compound, functional, result
P63mc BeO(0001)A on Pnma LaRhO3(110), r²SCAN+rVV10, ideal work of separation (W_sep) 2.62 J/m²; minimum distance across the interface d_min 1.55 Å; interface dipole 0.484 eV
Pm-3m LaAlO3(110) on R-3m Bi2Te2S(0001), r²SCAN+rVV10, ideal work of separation (W_sep) 0.355 J/m²; minimum distance across the interface d_min 3.19 Å; interface dipole 0.00835 eV
"R3̄c AlF₃(0001) on P2₁ Te₂O₅(001), lattice match 3", r²SCAN+rVV10, ideal work of separation (W_sep) 1.21 J/m²; minimum distance across the interface d_min 1.81 Å; interface dipole 3.10 eV
Pm3̄m LiTl(111) on P6₃/mmc Co(0001), r²SCAN+rVV10, ideal work of separation (W_sep) 2.05 J/m²; minimum distance across the interface d_min 2.51 Å; ΔΦ (LiTl relative to Co) -1.90 eV